Computed values

Formula; Symmetry; System; Functional; Remark; Result
Mo(CO)6 adsorbed on amorphous HfO2 with 6.7 F per nm²; -; coverage 0.84 per nm², intact; RPA+rSE@PBEsol//r²SCAN+rVV10; "not checked against measurements; one small patch, and a learned potential made the glass; the surface is metastable, as it has a lower form"; energy of adsorption, negative when adsorption is favorable -0.93 eV
bimolecular gas-phase insertion step GeH2 + PtCl2(CO)2 → Pt(GeH2Cl)Cl(CO)2; -; -; ωB97X-D3(BJ); -; "q_Hirshfeld(Pt) in the product 0.20 e; q_Hirshfeld(Ge) in the product 0.19 e"
near-interface Ga vacancy in a pseudomorphic Al0.5Ga0.5N/GaN(0001) heterostructure; -; d = 6.2 Å from interface 1 into GaN, (0001) Ga-face of GaN abutting Al0.5Ga0.5N, NN: 4 N; HSE; "one site in one model; this method missed its lab check"; "defect level above the GaN VBM for a change of charge from -1 to -2 with atoms frozen in the initial-state geometry 2.43 eV; energy gained by relaxing the defect in charge state -2 from the geometry of charge state -1 0.60 eV; defect level above the GaN VBM for a change of charge from -2 to -1 with atoms frozen in the initial-state geometry 1.29 eV; energy gained by relaxing the defect in charge state -1 from the geometry of charge state -2 0.54 eV; offset ΔQ of the potential energy minima in the configuration coordinate diagram, -1/-2 1.8 amu^½ Å"
α-Al2O3; -; Zr_Al-Mg_Al, charge +1, spin 1/2, about C1 symmetry, nucleus: Zr with 6 O at 1.98 to 2.18 Å, part of the defect, 4.33 Å from the atom with the most spin; HSE; -; "C_Q(⁹¹Zr) -36.6 MHz; η_Q 0.10; spin density integrated over the atom's Voronoi cell 0.000 electrons"
cubic Al1 Ni1; Pm-3m; K_Ni; PBEsol on r²SCAN geometries; "not checked against measurements; may not be converged with the cell's size"; K impurity formation energy, referenced to bulk K and bulk Ni 6.58 eV
the gas-phase abstraction Co(acac)2 + NH2 → Co(CH3C(O)CHC(CH2)O)(acac) + NH3; -; acac: acetylacetonate; PW6B95-D3(BJ)//ωB97X-D3(BJ); the same calculation in ωB97M-V missed its lab check on transition metals' reaction enthalpies; molar reaction enthalpy Δ_rH at T = 298 K -58.6 kJ/mol
gas-phase dissociative ionization e⁻ + Co(CO)2(NO)(PMe3) → Co(CO)2(PMe3)⁺ + NO + 2 e⁻; -; -; ωB97M-V//ωB97X-D3(BJ); "not checked against measurements; far from the other functionals; spin-contaminated"; thermochemical threshold E_th(0 K) 7.53 eV
Ga2O3 in the amorphous state; -; "O atom (neighbours Ga at 1.86 Å (which has 5 O), Ga at 1.88 Å (4 O), Ga at 2.01 Å (4 O); 2.1 Å from the defect) at an O vacancy (charge +2; the missing O was bonded to 3 Ga; nearest metals Ga at 1.9 Å, Ga at 2.2 Å, Ga at 2.9 Å, Ga at 3.0 Å and Ga at 3.2 Å)"; r²SCAN with half a core hole; "such values missed their lab check; a learned potential made the glass; includes a lasting rearrangement of the glass"; "O K-edge XANES onset shift (same atom, with defect minus without) 0.25 eV; shift in the center of gravity of the O K-edge absorption relative to the same atom without the defect -0.10 eV"
α-Ga2O3:F (R-3c) with 1.04% of O replaced by F (6.5 × 10^20 cm^-3); -; periodic dopants in the neutral charge state, lattice vectors of the r2SCAN-relaxed undoped host, spin-orbit effects omitted; r²SCAN; not checked against measurements; "E_F − E_C (rigid-band approximation, undoped host at the same electron concentration) 0.883 eV; DOS at the Fermi level in the rigid-band approximation (undoped host, same electron density) 1.3e+21 per eV per cm³"
tetragonal Al3 Ti1; I4/mmm; free-standing 1.83 nm thick (112) film, D0₂₂ (tI8) phase, 8-atomic-layer film, temperature 300 K, current flowing along [11-1]; r²SCAN; "not checked against measurements; magnetic here, unlike the bulk, perhaps spuriously; functionals differ widely on its moments"; "ballistic conductance per unit width at E − E_F = -0.2 eV 9.32 G₀/nm; ballistic conductance per unit width at E − E_F = -0.1 eV 8.75 G₀/nm; ballistic conductance per unit width at E − E_F = +0.1 eV 8.48 G₀/nm; ballistic conductance per unit width at E − E_F = +0.2 eV 7.42 G₀/nm"
the reaction N2H4* → 2 NH2* on Ru(10-15) precovered with 8.9 NH per nm²; -; 1.35 nm² cell; harmonic transition-state theory on optB88-vdW//rev-vdW-DF2; "the same calculation in rev-vdW-DF2 missed its lab check on clean surfaces' barriers; the layer rearranges into a higher form than its reference, and a lower one may exist"; "log10(k_1/s⁻¹), forward step, T = 200 °C 7.2; log10(k_1/s⁻¹), forward step, T = 300 °C 8.2; log10(k_1/s⁻¹), forward step, T = 400 °C 8.9; log10 k_b (s⁻¹ per site, unit coverages) at 300 °C -10.8"
cubic La2O3; Ia-3; F_O; DD-RSH-CAM; -; "shortest F–La separation, defect charge +1 2.54 Å; off-centre displacement of the F atom at charge +1 0.06 Å; shortest F–La separation, defect charge 0 2.52 Å; off-centre displacement of the F atom at charge 0 0.08 Å"
Al(111) with no preadsorbed species; -; "band of the bend of CH bonded to two C and Ru (mixed with the bend of CH bonded to two C; the 3rd highest in wavenumber of 6 such; 3 modes per cell) at the reacting site after the step RuCp2 → Ru(C5H5)* + C5H5*, simulation cell of 1.1 nm²"; r²SCAN+rVV10; "such values missed their lab check in r2SCAN+rVV10; the product may have lower forms"; intensity-weighted average harmonic wavenumber 1065 cm⁻¹
In-Ga-Zn oxide (amorphous, 2:1:1 metal atomic ratio); -; "In atom (bonded to 5 O; 2.69 Å from the defect) at interstitial H (charge -1; as a hydroxyl; nearest metals Zn at 2.6 Å, In at 2.7 Å, In at 3.0 Å, In at 3.1 Å and In at 3.1 Å)"; LAK on r²SCAN geometries; "such values missed their lab check, which had only other elements; a learned potential made the glass; metals trap two of the electrons, and in HSE06 such forms are almost never as stable as charge +1; includes a lasting rearrangement of the glass; the sign means little, as η is near 1"; QCC C_Q for In-115 -205 MHz
calcium-doped Hf0.5Zr0.5O2 in the polar Pca2_1 phase, Ca on 6.25% of cation sites with compensating V_O on 3.12% of O sites; -; (111) film, 0% biaxial strain, Hf15Zr15Ca2O62 SQS cell, homogeneous polarization switching via the tetragonal phase; GGA-PBEsol; "the same calculation in r2SCAN+rVV10 missed its lab check; the tetragonal structure is distorted; real films switch at far lower fields"; "intrinsic E_c from the steepest slope of the path (forward) 11.6 MV/cm; backward-switching intrinsic E_c, from the steepest gradient of the energy–polarization path 8.2 MV/cm"
a regular Al-O bond near the interface of amorphous Al2O3 on SnO(001); -; 0.4 Å into the amorphous Al2O3 from interface 1, total charge 0, reaction: Al-O + H2 → Al-H + H-O; RPBE; "one path at one site in one model; an end point may not be fully relaxed; may include a change elsewhere in the stack; no saddle lies above both ends; not checked against measurements"; forward energy barrier 0.16 eV